We ran BEEF-vdW on a (100)-oriented surface of tetragonal Pt3Co [No. 139] (7.6 Å film) (remark: doubtful: it includes the strain energy of another functional's geometry) and found that its surface formation energy is 1.95 J/m².
We ran DFT-HSE06 on triclinic SnCd2Se3S [No. 1] and found that its reciprocal of the direction-averaged inverse hole effective mass is 0.393 m_0 and its E_mix (ref. Cd2SnSe4 and Cd2SnS4, both I-4) is 1.936 meV per atom.
When a (11-20)-oriented surface of rhombohedral AlV2N [No. 166] (4.3 Å film) is calculated with PET-OMat-S (machine-learned potential), the surface formation energy is 2.13 J/m².
When tetragonal Ga2ZnS4 [No. 111] is calculated with DFT-HSE06, the theoretical widest band gap in the vicinity of the Fermi level is 3.137 eV and the theoretical gap between the highest occupied and lowest unoccupied levels is 3.137 eV.
We ran DFT-PBEsol on a (10-10)-oriented surface of trigonal Bi2CeLi3 [No. 164] (12.1 Å film) and found that its theoretical band gap is 0.00 eV.
We ran HLE17 on cubic Fe2MnSi [No. 225] and found that its mean density of states in a window of roughly ±0.4 eV centred on EF is 1.041 states/eV per atom, its spin polarization near the Fermi level is -54.99 % and its maximum atom-resolved spin moment is 2.979 Bohr magnetons.
When a (010)-oriented surface of orthorhombic BiPd4As3 [No. 44] (6.0 Å film) is calculated with DFT-PBEsol, the surface formation energy is 1.23 J/m².
When a (11-20)-oriented surface of rhombohedral Cd3Mg2SSe4 [No. 160] (8.4 Å film) is calculated with DFT-HSE06, the theoretical band gap is 2.76 eV.
We ran DFT (LDA) on a 2D slab of monoclinic SbVS4 [No. 10] (1 layer) (remark: doubtful: it includes the strain energy of another functional's geometry) and found that its heat of formation is -0.57 eV/atom.
When monoclinic Rb2TeBr3ClI2 [No. 8] is calculated with PET-MAD-S 1.6 (machine-learned potential), the heat of formation is -1.26 eV/atom.
We ran DFT-PBEsol on orthorhombic Rh3V2 [No. 71] and found that its heat of formation is -0.35 eV/atom.
When a (001)-oriented surface of tetragonal YLa4Se5 [No. 87] (9.0 Å film) is calculated with DFT-HSE06, the theoretical band gap is 0.00 eV.